| formula | symmetry | functional | absorption of a small sphere in water (400 to 700 nm) [μm²/μm³] | absorption of a small sphere in water (700 to 1350 nm) [μm²/μm³] |
|---|---|---|---|---|
| TiCoRhIr intermetallic | Pmmm | r2SCAN | 6.5 | 3.5 |
| Mg4Ir2SnSi (magnesium iridium tin silicide) | P-6m2 | r2SCAN | 19 | 5.0 |
| CaRhGe2 | Cmcm | r2SCAN | 25 | 7.2 |
| Ta4Ir5Ga intermetallic | Pmmm | r2SCAN | 9.8 | 7.0 |